## Se diffusion along the Σ5 (210)[001] symmetric tilt grain boundary in fcc Ag
DFT (PBEsol) results
remark: the same calculation in r2SCAN missed its lab check; may depend on the cell's width
migration energy of the Se interstitial or interstitialcy along [001]: 0.84 eV